Within LAK on r2SCAN geometries, an In atom (neighbours O at 2.05, 2.09, 2.19 and 2.20 Å; nearest metal Zn at 3.05 Å; 4.39 Å from the defect) at an O vacancy (charge +1; the missing O was bonded to 2 In, 1 Ga and 1 Zn; nearest metals Zn at 2.2 Å, In at 2.2 Å, In at 2.4 Å, Ga at 2.8 Å and Zn at 3.2 Å) in amorphous-phase InGaZnO₄ (remark: not checked against measurements; a learned potential made the glass; it may ionize in a larger cell; the isotropic part lacks core polarization; this form is never the stable one in HSE06) is found to have an A_iso(¹¹⁵In) of 124 MHz, a ¹¹⁵In hyperfine coupling tensor principal component (smallest in magnitude) of 121 MHz, an A_mid(¹¹⁵In) (hyperfine principal value of intermediate magnitude) of 122 MHz and a principal hyperfine parameter Aii of ¹¹⁵In (largest in magnitude) of 130 MHz.